{"formula": "Q³ α-cristobalite SiO2(101) surface (4.9 SiOH nm⁻²)", "case": "band of the symmetric N-C stretch of CH2 bonded to C and N (mixed with the rock of CH3 bonded to C; C-C stretch of CH3 bonded to C; one mode per cell) at the reacting site after the step O-H* + Hf(NEt2)4 → O-Hf(NEt2)3* + HNEt2, cell area 1.6 nm²", "xc": "GGA-PBEsol", "remark": "not checked against measurements; the product may have lower forms; rough, from few k-points", "infrared intensity (per cell, summed over both in-plane directions) [km/mol]": 52}
{"formula": "β-phase Si3N4 (0001) surface with areal densities of 6.0 NH2/nm² and 6.0 NH/nm²", "case": "band of the antisymmetric N-H stretch of weakly hydrogen-bonded NH2 bonded to Si (one mode per cell) at the reacting site after the step N-HfCl3* + N2H4 → N-HfCl2(NHNH2)* + HCl (earlier: HfCl4 binds at N-H and loses Cl as HCl), cell area 1.5 nm²", "xc": "rev-vdW-DF2", "remark": "not checked against measurements; the product may have lower forms", "infrared intensity (per cell, field normal to the surface) [km/mol]": 5.3}